otherwise Cl-covered Si(001)-2×1, reaction Si(SiH3)4(g) → Si(SiH3)3* + SiH3* (dissociative adsorption) at the two atoms of one dimer (bare Si and bare Si), 2.36 nm² cell by r2SCAN+rVV10 (remark: its k-points omit Γ, so the gap may be too wide) → calculated pre-reaction bandgap of the thin slab with surface states included 1.16 eV, calculated thin-slab band gap with surface states for the activated complex 1.10 eV, calculated thin-slab band gap including surface states with the products adsorbed 1.83 eV